## Te-substituted β-Ga₂O₃ (C2/m, Te on Ga sites, Te/(Te+Ga) = 4.17 at.%, 1.6×10²¹ cm⁻³), periodic neutral impurity centers of C_1h symmetry, 6 O in the first coordination shell, pristine r2SCAN lattice vectors, non-SOC calculation
r²SCAN results
remark: not checked against measurements; another form is close in energy, and other methods may prefer it
mean energy of the majority-spin Te p level in the conduction band (above the valence band edge): 5.56 eV
bottom of the majority-spin Te p level in the conduction band (above the valence band edge): 5.15 eV
top of the majority-spin Te p level in the conduction band (above the valence band edge): 6.22 eV
filling of the majority-spin Te p level in the conduction band: 0.0 %
share on Te of the majority-spin Te p level in the conduction band: 36 %